DFT results

Cs₂Ir₃RbS₆ [#8] by r2SCAN meta-GGA (remark: doubtful) => hole mass (harmonic mean over directions) 0.949 m_e
cubic AgBiBr₆Cs₂, pressurized to 6 GPa by HSE06 hybrid DFT => lattice constant a 10.78 Å, density 5.638 g/cm³, mean distance to the nearest neighbour 2.889 Å, shortest distance from Bi to its first shell of neighbours 2.742 Å, longest distance from Bi to its first shell of neighbours 2.742 Å, change in volume -15.83 %; vs measured: AgBiBr6Cs2 (double perovskite, Fm-3m) at ambient pressure: a = 11.271 Å